DFT results

* CaAl2Si2-type BaMg2As2 [#164]: an independent-particle absorption spectrum (r2SCAN, shifted to HSE06's gap) calculated absorption onset relative to the band gap 0.56 eV, birefringence at a wavelength of 589 nm 0.095, real part of the complex refractive index at 589 nm 3.41
* Li4 Ni1 O7 Si2 [#9]: Boltzmann equation in r2SCAN+U (remark: without scattering by spins) ratio of the largest to the smallest principal lattice thermal conductivity at room temperature in r2SCAN with a Hubbard U correction 1.4, lowest directional κL at room temperature (r²SCAN+U) 3.34 W m⁻¹ K⁻¹, average lattice thermal conductivity at room temperature from the Boltzmann transport equation with r2SCAN+U 3.98 W m⁻¹ K⁻¹
* Mo1 O6 Sn2 [#136]: HSEsol net spin moment 0.00 μB per atom
* B1 Be3 Fe2 [#166]: r²SCAN formation energy per atom -0.23 eV/atom
* As2 Ba2 Zn1 [#72], (130) slab: r2SCAN+rVV10 surface energy σ 0.62 J m⁻²
* CdBeSe2 [I-42d], (102) surface: r2SCAN+rVV10 surface energy σ 0.55 J m⁻²
* Na4 Pb1 Se6 Si2 [#5], (010) slab: r2SCAN+rVV10 surface energy σ 0.37 J m⁻²
* Y6ScS8 [Fm-3m]: r2SCAN+rVV10 density ρ 4.23 g cm⁻³, energy above the convex hull of competing phases -2 meV atom⁻¹, cohesive energy per atom 6.01 eV/atom, density of states at the Fermi energy 0.36 per eV per atom
* spinel MgIn2O4 [Fd-3m]: HSE06 calculated E_gap 3.55 eV
* AgAu7 [Fm-3m]: PET-MAD, in a cluster expansion on structures that the potential relaxed and DFT didn't proportion of antisites at 1000 K predicted by a cluster expansion of machine learning interatomic potential energies 87.5 %, ordering energy from an MLIP-based cluster expansion 1 meV atom⁻¹
* Ti3SiN2 [P63/mmc]: r²SCAN mean atomic volume 11.3 A^3/atom
* Bi2 Ni1 O6 [#136]: Boltzmann equation in r2SCAN+U (remark: without scattering by spins) κ_lat anisotropy ratio (max/min) at room temperature from BTE calculations using r2SCAN with a Hubbard U correction 1.05, lowest directional κL at room temperature (r2SCAN+U, phonon BTE) 10.69 W m⁻¹ K⁻¹, isotropically averaged lattice contribution to the thermal conductivity at room temperature (DFT+U, r2SCAN functional) 10.9 W m⁻¹ K⁻¹